Calculated properties

| Formula | Space group | Functional | Remark | Energy of formation [eV/atom] |
|---|---|---|---|---|
| Al2Ge2O7 | P21/c | LDA | doubtful: it includes the strain energy of another functional's geometry | -2.55 |